| compound | space group | functional | result |
|---|---|---|---|
| Ta5Ga2Si | I4/mcm | r2SCAN | interband imaginary permittivity ε″ at 3 eV 15; interband imaginary permittivity ε″ at 5 eV 13 |
| Sc9Ni5Ge8 | Immm | r2SCAN | CIE L* 74; a* value 2; b* value 7; CIELAB chroma C* 7 |
| RbNiPaTe3 | P21/m | r2SCAN+rVV10 | magnetisation μ0M 0.005 T; P(EF) 67 % |
| KInSn2Br6 | C2/c | r2SCAN+rVV10 | ΔE_hull 53 meV/atom; cohesive energy 2.95 eV atom⁻¹; density 4.39 g/cm³; E_form (SOC) -1.005 eV atom⁻¹ |
| Ti3MnB4 | Pmmm | r2SCAN | number of 3d electrons per titanium atom in filled states 2.9; occupied Ti 3d band center relative to the Fermi level -2.31 eV; number of 3d electrons per manganese atom in filled states 5.9; occupied Mn 3d band center relative to the Fermi level -1.56 eV; number of 2p electrons per boron atom in filled states 2.6; occupied B 2p band center relative to the Fermi level -4.25 eV |
| Ag3Mn(PO4)2 | P-1 | r2SCAN+U | me* at 23° from a 8.2 mₑ; electron effective mass at 4° from [011] 11 mₑ; conduction-band effective mass 28° off the ac-plane normal 49 mₑ |
| ordered Cs0.5K0.5Cl3 | P2/m | r2SCAN+rVV10 | shortest Cl–Cl distance 2.29 angstrom; shortest K–Cl bond length 3.31 angstrom; shortest Cs–Cl bond length 3.32 angstrom |
| RhPtSn | P63/mmc | r2SCAN | DOS at EF with SOC 0.35 per eV per atom |
| Sc3FeC3 | Cmcm | r2SCAN | average Bader volume per Sc atom 10.2 Å3; average Bader volume per Fe atom 14.9 Å3; average Bader volume per C atom 15.3 Å3 |
| La6PdAu2N | P21/c | r2SCAN | La 5d PDOS at EF (states/eV/La atom) 0.93; La 4f PDOS at EF (states/eV/La atom) 0.088; Pd 4d PDOS at EF (states/eV/Pd atom) 0.11; Au 5d PDOS at EF (states/eV/Au atom) 0.058; N 2p PDOS at EF (states/eV/N atom) 0.077 |
| Na2Mg2P3O9N | P213 | r2SCAN | band gap pressure coefficient 86.4 meV/GPa; theoretical ∂Eg/∂(ln V) -6.41 eV; theoretical rate of change of the minimum vertical gap with the natural logarithm of volume -6.36 eV; incompressibility K 74.2 GPa |
| FeU3(PO4)6 | R3 | r2SCAN+U | magnetisation μ0M 0.17 T |
| Y3GeTe2 | C2/c | r2SCAN+rVV10 | R(450 nm) 34 %; R(550 nm) 34 %; R(633 nm) 32 %; R(650 nm) 31 % |
| Fr2MnF4 | I4/mmm | r2SCAN+U | density-of-states mass of conduction electrons 0.37 mₑ; effective DOS Nc (T = 300 K) 5.7e+18 per cm³; energy of the next same-spin conduction band above the lowest conduction band 1.40 eV; mh* 28 mₑ; hole DOS mass mdh 16 mₑ; NV (300 K) 1.5e+21 per cm³ |
| ordered In3.5Ga0.5Bi | C2/c | r2SCAN+rVV10 | shortest In–Ga bond length 2.83 angstrom; shortest In–In distance 3.00 angstrom; shortest In–Bi bond length 3.18 angstrom |
| Cs3Mg2Cl7 | I4/mmm | r2SCAN+rVV10 | bulk modulus divided by modulus of rigidity 2.75; longitudinal sound velocity 3.55 km/s; transverse sound velocity 1.76 km/s; average sound velocity 1.97 km/s; ΘD 192 K; theoretical minimum κL 0.42 W m⁻¹ K⁻¹ |
| Cs2V3MoF12 | R-3m | HSE06 | largest unsigned sphere-projected magnetic moment among vanadium sites 2.02 Bohr magnetons; largest unsigned sphere-projected magnetic moment among molybdenum sites 1.75 Bohr magnetons |
| La2Au4SnSb | P-3m1 | r2SCAN | C11 118 GPa; C12 87.8 GPa; C13 63.8 GPa; C33 107 GPa; C44 32.2 GPa; C14 -2.7 GPa |
| ErPt | Pnma | r2SCAN | interband imaginary permittivity ε″ at 0.5 eV 39; interband imaginary permittivity ε″ at 0.75 eV 34; interband imaginary permittivity ε″ at 1 eV 37; interband imaginary permittivity ε″ at 1.25 eV 31; interband imaginary permittivity ε″ at 1.5 eV 20; interband imaginary permittivity ε″ at 2 eV 13 |
| Ni4PtGa3 | Pmma | r2SCAN | hyperbolic bandwidth 0.00 eV; average imaginary part of the interband relative permittivity (800–2500 nm) 45 |
| Ca2BiFeO6 | C2/m | r2SCAN+U | maximum local spin magnetic moment μ_spin within a sphere 3.96 Bohr magnetons |
| CaYAgSe2S | Cmcm | r2SCAN | conduction-band effective mass 0.76 mₑ |
| ZrCo6Ga6 | Immm | r2SCAN | d ln μ/d ln V of the magnetic moment μ 0.79; incompressibility K 151 GPa |
| KScIn2Cl6 | R-3 | r2SCAN+rVV10 | bulk modulus divided by modulus of rigidity 2.30; longitudinal sound velocity 2.93 km/s; transverse sound velocity 1.54 km/s; average sound velocity 1.72 km/s; ΘD 166 K; theoretical minimum κL 0.35 W m⁻¹ K⁻¹ |
| olivine lithium magnesium phosphate | - | r2SCAN | ΔE_hull 0.0 meV/atom; cohesive energy 5.35 eV atom⁻¹; density 3.01 g/cm³ |
| Rb2FeSe2 | Ibam | r2SCAN+rVV10 | average partial charge on rubidium by Bader partitioning 0.78 e; average partial charge on iron by Bader partitioning 0.86 e; average partial charge on selenium by Bader partitioning -1.21 e |
| TiMn12 | P-4m2 | r2SCAN | C11 166 GPa; C12 5.0 GPa; C13 32.0 GPa; C33 136 GPa; C44 69.1 GPa; C66 41.7 GPa |
| C10H14Cl6S2Sb2 | P21/c | r2SCAN+rVV10 | absolute value of the nuclear quadrupole coupling constant of sulfur 32.2 MHz; highest pure quadrupole resonance frequency of sulfur 17.7 MHz |
| Ca2YSc | P4mm | r2SCAN | absorption cross section per unit volume of a small sphere in water from 400 to 700 nm 42 μm²/μm³; absorption cross section per unit volume of a small sphere in water from 700 to 1350 nm 5.6 μm²/μm³ |
| TiV2Pd8 | C2/m | r2SCAN | electric field gradient Vzz at Ti 1.18 ×10²¹ V/m²; asymmetry parameter η of the Ti EFG tensor 0.89; absolute value of the nuclear quadrupole coupling constant of titanium 7.03 MHz; highest pure quadrupole resonance frequency of titanium 1.38 MHz; electric field gradient Vzz at V 0.93 ×10²¹ V/m²; asymmetry parameter η of the V EFG tensor 0.74 |
| K3Na2LiTeO6 | Cc | r2SCAN | average partial charge on potassium by Bader partitioning 0.83 e; average partial charge on sodium by Bader partitioning 0.86 e; average partial charge on lithium by Bader partitioning 0.88 e; average partial charge on tellurium by Bader partitioning 3.31 e; average partial charge on oxygen by Bader partitioning -1.40 e |
| Sr2(CN2)Br2 | C2/m | r2SCAN | energy spacing of the two uppermost valence bands 0.06 eV |